With SG4, we obtain for Sr4CdHgAs4 (Cm) a mixing enthalpy with respect to Cmc21 Sr2CdAs2 and Cmc21 Sr2HgAs2 of 0.067 meV/atom.